{"formula": "CaCu8Zn4", "sg": "C2/m", "case": "Hg substituting for Zn, 1 in 8", "xc": "r2SCAN+SOC", "remark": "doubtful: it includes the strain energy of another functional's geometry", "energy of substitution [eV]": 0.7}
{"formula": "Y6C2PS3", "sg": "C2/m", "xc": "MACE-MPA-0 (machine-learned potential)", "V/N [Å³ per atom]": 20}
{"formula": "(10-10) HfZr2C3 surface", "sg": "P-3m1", "case": "film thickness 11.4 Å", "xc": "TM", "average DOS within approximately ±0.2 eV of the Fermi level [states/eV per atom]": 0.444}
{"formula": "(10-10) Ti2Co3Si surface", "sg": "P6_3/mmc", "case": "film thickness 8.3 Å", "xc": "r²SCAN", "work function [eV]": 4.2}
{"formula": "Nb2TiMoC4", "sg": "I-4m2", "case": "(100) surface, 8.8 Å film", "xc": "HISS", "theoretical energy band gap [eV]": 0.0}
{"formula": "(100) Cs2CuAuCl2Br4 surface", "sg": "I4/mmm", "case": "film thickness 3.7 Å", "xc": "GGA-PBEsol", "work function [eV]": 5.0}
{"formula": "(110) Ti4RuCoCu2 surface", "sg": "P4mm", "case": "film thickness 4.3 Å", "xc": "GGA-PBEsol", "mean nearest-neighbor separation [Å]": 2.385, "film thickness t from the outermost nuclear positions [Å]": 2.309, "smallest interatomic separation [Å]": 2.243}
{"formula": "Mg3IrCu2", "sg": "P-3m1", "case": "Fe_{Cu} defect (site 3 of 3), 1 out of 12", "xc": "GGA-PBEsol", "spin polarization P close to the Fermi level [%]": -16.30, "net spin magnetization integrated over the cell [μB]": 3.107, "largest local spin magnetic moment μ_spin [μB]": 2.801}
{"formula": "bismuth oxytelluride (Bi2O2Te)", "sg": "I4/mmm", "case": "Y_{Bi} defect, 1 out of 10", "xc": "HSE12s", "average DOS within approximately ±0.4 eV of the Fermi level [states/eV per atom]": 0.014}
{"formula": "(110) Co2ZnGe surface", "sg": "P4/mmm", "case": "film thickness 8.0 Å", "xc": "HISS", "average DOS within approximately ±0.2 eV of the Fermi level [states/eV per atom]": 0.300}
{"formula": "lithium hexafluoroplumbate (Li2PbF6)", "sg": "R3", "case": "Mn_{Li} defect (site 1 of 2), 1 out of 8", "xc": "GGA-PBEsol", "net spin magnetization integrated over the cell [μB]": 5.936, "largest local spin magnetic moment μ_spin [μB]": 2.775}
{"formula": "A15 V3Ge", "sg": "Pm-3n", "case": "Na substituting for Ge, 1 in 8", "xc": "optPBE-vdW", "remark": "doubtful: it includes the strain energy of another functional's geometry", "energy of substitution [eV]": 5.3}